DFT results

HSE run on BaIn2Sb4 (space group Pnma) finished: hole Fermi surface complexity factor (HSE06) = 0.9, m_h* in the lightest direction (HSE06) = 0.28 m0, maximum effective mass of holes over all directions with the HSE06 hybrid functional = 0.43 m0, smallest HSE06-calculated vertical energy distance from the hole band to the next band near the VB edge = 0.17 eV, assured p-type complexity factor at the HSE06 level = 0.9, assured m*_DOS,h (HSE06) = 0.29 m0
HSE run on HgZn4Se5 (space group I-4) finished: hole Fermi surface complexity factor (HSE06) = 1.9, m_h* in the lightest direction (HSE06) = 0.63 m0, maximum effective mass of holes over all directions with the HSE06 hybrid functional = 0.64 m0, smallest HSE06-calculated vertical energy distance from the hole band to the next band near the VB edge = 0.00 eV, assured p-type complexity factor at the HSE06 level = 1.9, assured m*_DOS,h (HSE06) = 0.97 m0
HSE run on MgHgSn2P4 (space group I-4, tetragonal) finished: hole Fermi surface complexity factor (HSE06) = 1.6, m_h* in the lightest direction (HSE06) = 0.59 m0, maximum effective mass of holes over all directions with the HSE06 hybrid functional = 0.63 m0, smallest HSE06-calculated vertical energy distance from the hole band to the next band near the VB edge = 0.02 eV, assured p-type complexity factor at the HSE06 level = 1.6, assured m*_DOS,h (HSE06) = 0.83 m0
HSE run on wurtzite-stannite Cu2MgSiS4 finished: hole Fermi surface complexity factor (HSE06) = 1.4, m_h* in the lightest direction (HSE06) = 0.55 m0, maximum effective mass of holes over all directions with the HSE06 hybrid functional = 3.26 m0, smallest HSE06-calculated vertical energy distance from the hole band to the next band near the VB edge = 0.10 eV, assured p-type complexity factor at the HSE06 level = 1.4, assured m*_DOS,h (HSE06) = 1.43 m0
HSE run on Cu2HgSiTe2Se2 (space group C2, monoclinic) finished: hole Fermi surface complexity factor (HSE06) = 1.3, m_h* in the lightest direction (HSE06) = 0.17 m0, maximum effective mass of holes over all directions with the HSE06 hybrid functional = 1.20 m0, smallest HSE06-calculated vertical energy distance from the hole band to the next band near the VB edge = 0.09 eV, assured p-type complexity factor at the HSE06 level = 1.3, assured m*_DOS,h (HSE06) = 0.38 m0
HSE run on chalcopyrite magnesium silicon arsenide finished: hole Fermi surface complexity factor (HSE06) = 0.9, m_h* in the lightest direction (HSE06) = 0.24 m0, maximum effective mass of holes over all directions with the HSE06 hybrid functional = 0.51 m0, smallest HSE06-calculated vertical energy distance from the hole band to the next band near the VB edge = 0.23 eV, assured p-type complexity factor at the HSE06 level = 0.9, assured m*_DOS,h (HSE06) = 0.35 m0
HSE run on Mg3Hg2Te5 (space group I-4m2, tetragonal) finished: hole Fermi surface complexity factor (HSE06) = 0.9, m_h* in the lightest direction (HSE06) = 0.50 m0, maximum effective mass of holes over all directions with the HSE06 hybrid functional = 3.49 m0, smallest HSE06-calculated vertical energy distance from the hole band to the next band near the VB edge = 0.08 eV, assured p-type complexity factor at the HSE06 level = 0.9, assured m*_DOS,h (HSE06) = 0.67 m0
HSE run on CdAs2 (space group I4122) finished: hole Fermi surface complexity factor (HSE06) = 1.2, m_h* in the lightest direction (HSE06) = 0.35 m0, maximum effective mass of holes over all directions with the HSE06 hybrid functional = 0.80 m0, smallest HSE06-calculated vertical energy distance from the hole band to the next band near the VB edge = 0.41 eV, assured p-type complexity factor at the HSE06 level = 0.9, assured m*_DOS,h (HSE06) = 0.26 m0
HSE run on half-Heusler TiNiSn (space group F-43m) finished: hole Fermi surface complexity factor (HSE06) = 5.3, m_h* in the lightest direction (HSE06) = 1.27 m0, maximum effective mass of holes over all directions with the HSE06 hybrid functional = 1.27 m0, smallest HSE06-calculated vertical energy distance from the hole band to the next band near the VB edge = 0.00 eV, assured p-type complexity factor at the HSE06 level = 5.3, assured m*_DOS,h (HSE06) = 3.86 m0
HSE run on TlTaS3 (space group Pnma, orthorhombic) finished: hole Fermi surface complexity factor (HSE06) = 1.6, m_h* in the lightest direction (HSE06) = 0.90 m0, maximum effective mass of holes over all directions with the HSE06 hybrid functional = 1.20 m0, smallest HSE06-calculated vertical energy distance from the hole band to the next band near the VB edge = 0.14 eV, assured p-type complexity factor at the HSE06 level = 1.6, assured m*_DOS,h (HSE06) = 1.37 m0
HSE run on rocksalt indium mononitride (space group Fm-3m, cubic) finished: hole Fermi surface complexity factor (HSE06) = 70.0, m_h* in the lightest direction (HSE06) = 0.53 m0, maximum effective mass of holes over all directions with the HSE06 hybrid functional = 0.53 m0, smallest HSE06-calculated vertical energy distance from the hole band to the next band near the VB edge = 0.01 eV, assured p-type complexity factor at the HSE06 level = 30.1, assured m*_DOS,h (HSE06) = 5.07 m0
HSE run on CuMgInTe3 (space group Cm, monoclinic) finished: hole Fermi surface complexity factor (HSE06) = 1.1, m_h* in the lightest direction (HSE06) = 0.27 m0, maximum effective mass of holes over all directions with the HSE06 hybrid functional = 1.45 m0, smallest HSE06-calculated vertical energy distance from the hole band to the next band near the VB edge = 0.04 eV, assured p-type complexity factor at the HSE06 level = 1.1, assured m*_DOS,h (HSE06) = 0.51 m0